Computed values

At the revTPSS level, Cd5SeTe4 [I4/mmm] (at 2 gigapascals) shows an electronic density of states near the Fermi level (within about 0.2 eV) of 0.388 states/eV per atom.

According to GGA-PBEsol, FLi2Te2Y [Cmmm] has a calculated Eg of 0.40 eV.